Simulation summary

Q: What does revPBE give for Hf3GeO8 (space group P2/m) (remark: doubtful: it includes the strain energy of another functional's geometry)?
A: The formation energy from the elements is -2.84 eV per atom.

Q: What does PET-MAD-S 1.6 (machine-learned potential) give for TiNb4C2N3 (space group R-3m)?
A: The formation energy from the elements is -1.06 eV per atom.

Q: What does PBE+D3(BJ) give for orthorhombic cadmium diphosphide (remark: doubtful: it includes the strain energy of another functional's geometry)?
A: The formation energy from the elements is -0.09 eV per atom.

Task: estimate the DFT-PBE result for tetragonal RuVO4 (space group #113).
Answer: formation energy from the elements -1.74 eV per atom

Q: What does PET-OMat-S (machine-learned potential) give for monoclinic HfGeN2 (space group #12)?
A: The formation energy from the elements is -0.65 eV per atom.

Task: estimate the DFT-PBEsol result for hexagonal MgCuO2 (space group #187).
Answer: formation energy from the elements -1.65 eV per atom

Q: What does DFT-PBE give for orthorhombic Lu3TaO7 (space group #65)?
A: The formation energy from the elements is -3.40 eV per atom.

Q: What does DFT-PBEsol give for monoclinic ordered In0.5Ga0.5AlO3 (space group #8)?
A: The formation energy from the elements is -2.41 eV per atom.

Task: estimate the DFT-PBE result for trigonal ordered ReS1.5Te0.5 (space group #156) (remark: doubtful: it includes the strain energy of another functional's geometry).
Answer: formation energy from the elements -0.14 eV per atom

Task: estimate the DFT-PBE result for an atomically thin sheet of NbWSe4.
Answer: formation energy from the elements -0.66 eV per atom

Task: estimate the rev-vdW-DF2 result for RbKLa2S4 (space group C2/m) (remark: doubtful: it includes the strain energy of another functional's geometry).
Answer: formation energy from the elements -2.05 eV per atom

Q: What does r2SCAN+rVV10 give for monoclinic ordered PbSnS1.2Te0.8 (space group #8) (remark: doubtful: it includes the strain energy of another functional's geometry)?
A: The formation energy from the elements is -0.50 eV per atom.

Task: estimate the AM05 result for monoclinic Nb3W3Co6Pt (space group #8) (remark: doubtful: it includes the strain energy of another functional's geometry).
Answer: formation energy from the elements -0.20 eV per atom

Q: What does PET-OMAD-S (machine-learned potential) give for rhombohedral AuCuSn2 (space group #146)?
A: The formation energy from the elements is -0.13 eV per atom.

Task: estimate the DFT-PBEsol result for tetragonal CuNiSn (space group #139).
Answer: formation energy from the elements -0.08 eV per atom

Q: What does DFT-PBE give for hexagonal Zn2Ga2O5 (space group #194)?
A: The formation energy from the elements is -1.62 eV per atom.